Computed values

## GaBPSb in R3m
MACE-MPA-0 (machine-learned potential) results
remark: without LO-TO splitting
maximum zone-center phonon frequency (no LO-TO splitting): 588 cm-1

## 1T-PtSe2 in P-3m1, +2.4% biaxial strain in the (0001) plane
optB88-vdW results
remark: doubtful: it relaxed to a cell whose proportions differ from the given one's by over 8%
density of states within about 0.2 eV of the Fermi energy: 0.219 states/eV per atom
strain-induced change in total energy: 12.35 meV per atom
mean biaxial stress (tension positive): 3.613 GPa

## Na2Mn3VO8 in No. 166
GGA-PBEsol results
density of states within about 0.4 eV of the Fermi energy: 0.494 states/eV per atom
spin polarization ratio near the Fermi energy: 7.28 %
largest on-site spin moment: 2.459 μB

## HfN in No. 194, (0001)-plane biaxial strain: -1%
GGA-PBEsol results
density of states within about 0.2 eV of the Fermi energy: 0.269 states/eV per atom

## InGa2N3 in No. 119, (001)-plane biaxial strain: -1%
GGA-PBEsol results
strain-induced change in total energy: 1.760 meV per atom
mean biaxial stress (tension positive): -2.167 GPa

## Pb2Si6CGe7 in No. 156, external pressure of 0.5 GPa
r²SCAN results
volume per atom: 21.9 Å3/atom

## Al2NP in No. 156, (0001)-plane biaxial strain: -1%
r²SCAN results
strain-induced change in total energy: 2.546 meV per atom
mean biaxial stress (tension positive): -2.675 GPa

## MgZn2Te3 in Cm, +2% uniaxial strain along [100]
GGA-PBEsol results
computed VBM–CBM gap: 1.23 eV

## GeSi4C5 in No. 44
PET-MAD-S 1.6 (machine-learned potential) results
formation energy per atom: -0.20 eV atom⁻¹

## GaAlAs2 in P3m1, +2% biaxial strain in the (0001) plane, other dimensions held
GFN1-xTB (tight binding) results
lowest zone-centre optic mode frequency (negative when imaginary): 47.52 cm-1

## cubic SrZrO3 in Pm-3m
GGA-PBE results
computed VBM–CBM gap: 3.39 eV

## WMnO4 in Cmmm
SevenNet-0 (machine-learned potential) results
remark: without LO-TO splitting
maximum zone-center phonon frequency (no LO-TO splitting): 729 cm-1
observed: WMnO4 (P2/c): highest zone-centre phonon = 885 cm⁻¹ (Raman and IR spectroscopy)